First-principles data

formula; space group; theory; E_form [eV/atom]
KTlNbCl6; P-31c; r2SCAN+rVV10; -1.7
Ba3PtSb2; Pnma, #62; r2SCAN+rVV10; -1.2
PdRuTe4; P21/c; r2SCAN; -0.3
CsAsP2Se7; C2, #5; r2SCAN+rVV10; -0.4
CsNpVCl6; P312, #149; r2SCAN+U+rVV10; -2.1
MnSnVSe3; Cmcm, #63; r2SCAN; -0.7
La2ZnS4; Pnma, #62; r2SCAN+rVV10; -2.0
Ba8InGa2; Imm2; r2SCAN; -0.3
ZrTaNb3; Cmcm; r2SCAN; 0.1
C28H26Mn2N4O10; P-1; r2SCAN+rVV10; -0.4
Mn2Co2NiIrAl2; P-4m2, #115; r2SCAN; -0.5
Cs2LiYbAt6; Fm-3m, #225; r2SCAN+rVV10; -1.3
CsRbSnTeS2; C2/m, #12; r2SCAN+rVV10; -1.1
AgTa2Te4; Pm, #6; r2SCAN+rVV10; -0.3
BaPb2MnSe4; Cmcm, #63; r2SCAN+rVV10; -1.1
YPdCu; Cmcm; r2SCAN; -0.6